Simulation summary

Hf5Se4 (110) surface (I4/m, tetragonal), 7.3-Å-thick slab; r2SCAN meta-GGA; WF 3.4 eV